First-principles data

| formula | symmetry | theory | result |
|---|---|---|---|
| tetragonal La$_2$Rh$_3$GeSi$_4$ | P-4m2, tetragonal | DFT (r2SCAN) | Ge NQCC (absolute value) 61.6 MHz; highest-frequency Ge NQR line 10.3 MHz |
| triclinic RbReH$_2$Cl$_8$ | P-1, triclinic | r2SCAN+rVV10 | Re NQCC (absolute value) 826 MHz; highest-frequency Re NQR line 248 MHz; electric field gradient V$_{zz}$ at H 2.17 ×10²¹ V/m²; H quadrupolar asymmetry parameter η$_Q$ 0.01; H NQCC (absolute value) 0.150 MHz; highest-frequency H NQR line 0.113 MHz |